According to DD-r2SCAN, $\mathrm{Ge_{Si}}$-$\mathrm{C_{N}}$ in β-trisilicon tetranitride (most stable configuration of each charge state) (remark: not checked against measurements) has a relaxation volume in charge state -1 with the Fermi level at the valence band maximum of 7.5 Å^3, a relaxation volume in charge state -1 with the Fermi level at the conduction band minimum of 5.3 Å^3, a change in formation energy per unit tensile biaxial strain in the (001) plane for charge state -1 with the Fermi level at the valence band maximum of -166 meV/%, a minimum ∂E$_{form}$/∂ε over orientations, uniaxial tension along [100] with lateral relaxation, charge state -1, Fermi level at E$_{v}$ of -82 meV/% and a max ∂E$_{form}$/∂ε for [100] uniaxial stress, tension positive, maximum taken over orientations, charge state q = -1, ε$_{F}$ = VBM of 21 meV/%.
At the LDA level, a bilayer of GaSe-type Ga2SSe (Se-Ga-Ga-S from the bottom) on PtSe2 in AbC AccA stacking (site letters run upward, cations lowercase and anions uppercase, layers constrained to equal in-plane lattice constants) (remark: not checked against measurements) shows an E$_{VBM}$ − E$_{vac}$ (top side) of -5.531 eV and an E$_{CBM}$ − E$_{vac}$ (top side) of -4.394 eV.
At the HSE06 level, V_O–F complex near the a-ZrO$_{2}$/a-Al$_{2}$O$_{3}$ interface (0.1 angstroms inside the Al$_{2}$O$_{3}$ (amorphous) from interface 1) (remark: one site in one model; the defect moves or rebonds away from this site; a lower structure may be missing; includes a wider rearrangement of the stack; not checked against measurements) shows a dissociation energy for release of a free F atom, defect charge q = +2 in both initial and final states of 1.49 eV, a binding energy E$_{b}$ referenced to an isolated F atom, positive for a bound state, for the Fermi level at the valence band maximum of amorphous ZrO$_{2}$ of 2.31 eV and a detachment energy of fluorine as a free atom when the Fermi level lies at midgap of amorphous ZrO$_{2}$ of 3.62 eV.
According to HSE06 ΔSCF on r2SCAN+rVV10 geometries, a C atom (in C6H18N3Zr; bonded to 3 H and N; one of 6 alike) of the adsorbed product of the step O-H* + Zr(NMe2)4 → O-Zr(NMe2)3* + HNMe2 on hydroxylated α-Al2O3(0001), with 15.3 bridging OH per nm² (coverage 0.73 per nm²) (remark: not checked against measurements; the product may have lower forms) has a C 1s chemical shift relative to C bonded to 3 H and N in gaseous tetrakis(dimethylamido)zirconium, averaged over 8 such atoms of -1.53 eV.
According to r2SCAN+rVV10//rev-vdW-DF2, the reaction Cu(Me-amd)* + H* → Cu* + HMe-amd* on Al/Cu-terminated θ-CuAl2(101) (HMe-amd: N,N'-dimethylacetamidine, Me-amd: N,N'-dimethylacetamidinate) (remark: the same calculation in rev-vdW-DF2 missed its lab check) has an activation energy relative to the separately adsorbed reactants of 1.47 eV.
According to DD-PBE0 on HSE06 geometries, $\mathrm{Cu_{i}}$-$\mathrm{Ba_{Hf}}$ in m-hafnium(IV) oxide (q = +1, S = 1, approximate C1 symmetry) has a net unpaired spin on all barium atoms combined of 0.02 electrons, a net unpaired spin on all copper atoms combined of 0.62 electrons, a net unpaired spin on all hafnium atoms combined of -0.03 electrons and a net unpaired spin on all oxygen atoms combined of 1.39 electrons.
At the rev-vdW-DF2 level, an adatom of Ni on free-standing monolayer WS2 (2H) under 2% biaxial tension shows a charge state with the lowest formation energy at midgap E$_{F}$ of 0.00 e.
According to LDA on r2SCAN+rVV10 geometries, (0001)-oriented wurtzite Al$_{0.67}$Sc$_{0.33}$N between short-circuited titanium-terminated TiN(111) electrodes (8 cation planes thick, ordered alloy with zigzag chains of the rarer cation, rock-salt TiN strained to fit the film, abrupt single-domain model, with Pt in place of the metal of the electrode's first plane at its top interface) (remark: not checked against measurements; the electrode is strained by up to 5.6%; an electrode reconstructed; such voltages were far off in lab checks, mostly with the wrong sign) has an internal bias voltage at zero displacement field (top minus bottom electron barrier height) of 0.71 V.